Calculated properties

| formula | space group | system | method | remark | result |
|---|---|---|---|---|---|
| Hf₂VAl | No. 123 | - | PBEsol | without LO-TO splitting | top optical phonon 268 cm⁻¹ |
| Au₄InSn₂Sb | No. 139 | - | WC | - | calculated band gap 0.0 eV |
| CsZnP | No. 187 | -0.8% uniaxial strain parallel to [11̄00] | PBEsol+D3(BJ) | - | volume 26 Å³ per atom |
| MoNi₇ | No. 225 | - | PBEsol | - | net moment 0.2 μB per atom |
| lead metaantimonate (PbSb₂O₆) | No. 162 | -3% biaxial strain parallel to (0001) | LDA | - | hole mass (harmonic mean over directions) 0.601 m_e; energy relative to the unstrained cell 22.74 meV/atom; mean in-plane stress, positive in tension -8.636 GPa |
| MnFe₂SiGe | No. 6 | - | PBEsol | - | energy of formation -0.3 eV per atom |
| Cu₂CoAl₂ | No. 139 | - | PBEsol | - | volume 13 Å³ per atom |
| Pb3SnSeTe2S | Pmm2 | -0.8% biaxial strain in the (001) plane | evGW0@r2SCAN | doubtful: the cells may differ in a second way, such as a distortion that only some of them made, so their differences needn't come from the stated change | calculated band gap 0.3 eV |